First-principles data

HNEtMe adsorbed on Ir(111), with a quarter layer of O in fcc hollows (2×2), molecularly adsorbed at 0.98 per nm²; r2SCAN+rVV10; minimum N-Ir distance between adsorbate N and surface Ir 2.20 Å; largest change in d(C–N) from the free to the adsorbed molecule 0.044 Å; largest change in d(C–H) from the free to the adsorbed molecule -0.015 Å